Calculated properties

r2SCAN+rVV10 predicts that the reaction RuO4 → RuO4(H)* (in which the surface's Si-H bond parts, with what it took from the surface in brackets) on (0001) face of beta-Si3N4 carrying 6.0 silicon-hydrogen bonds and 6.0 NH groups per square nanometre (1.50 nm² cell) has a length of the new O-Si bond in the product of 1.66 Å and a length of the new O-H bond in the product of 0.98 Å. r2SCAN+rVV10 gives the reaction C2H5O* + H2O → EtOH + OH* at a full inhibitor layer of ethanol (bound by EtOH + OH* → C2H5O* + H2O; 3.4 per nm²) on amorphous SiO2 with 4.1 OH per 100 Å² of surface (1.45 nm² cell) (remark: one patch of a glass that a learned potential made; the slab has a lower form) a length of the new O-Si bond in the product of 1.62 Å.